First-principles data

According to PBE0-D3(BJ)/SMD//B3LYP-D4, aqueous Si–N bond cleavage by H3PO4 at a SiF-NH corner site of the Si4(NH)6 cage model of silicon nitride (other corners H-terminated) (3 additional explicit water molecules, 1 M etchant, associative mechanism) (remark: this method missed its lab check; in ωB97M-V/SMD it lies below a neighboring minimum, so is no barrier from that side) has a ΔG(isolated reactants → transition state 2) for cleavage of the Si–N bond at 25 °C of -27.5 kJ mol⁻¹.
At the r2SCAN+rVV10 level, the reaction O-H* + SiH3(nBu) → O-SiH2(nBu)* + H2 (SiH3(nBu) = butylsilane) on amorphous SiO2 with 4.1 OH per nm² (1.45 nm² cell) (remark: not checked against measurements; one patch of a glass that a learned potential made; the slab has a lower form) shows a reaction energy with the products still adsorbed, referenced to the separated reactants of -1.36 eV, a net reaction energy with reactants and products at infinite separation of -1.33 eV and an energy cost of desorbing the volatile by-product of 0.03 eV.
At the LDA level, wurtzite GaN co-doped with Ca (16.7% of cation sites) and Si (16.7% of cation sites) (unstressed, one Ga32Ca8Si8N48 SQS, uniform polarity inversion across the flat-layer hexagonal state) (remark: the same calculation in r2SCAN+rVV10 missed its lab check; real films switch at far lower fields) shows an intrinsic E_c from the steepest slope of the path (forward) of 42.5 MV/cm and an E_c (intrinsic, max. path slope, backward) of 44.9 MV/cm.
At the scalar-relativistic r2SCAN level, a pair of neutral He and Mo atoms in vacuum (lowest-energy spin-unrestricted solution found) shows an excess of α over β electrons at an interatomic distance of 0.7 Å of 2, an excess of α over β electrons at an interatomic distance of 0.8 Å of 2, an excess of α over β electrons at an interatomic distance of 0.9 Å of 4, an excess of α over β electrons at an interatomic distance of 1 Å of 4, an excess of α over β electrons at an interatomic distance of 1.1 Å of 4 and an excess of α over β electrons at an interatomic distance of 1.2 Å of 4.